Calculated properties

r2SCAN meta-GGA run on HfTa₃C₂ (P3̄m1, no. 164) finished: mean atomic volume = 14.4 Å3/atom
r2SCAN meta-GGA run on La₃Ni₂Ge₂ (Immm, no. 71) finished: mean atomic volume = 23.7 Å3/atom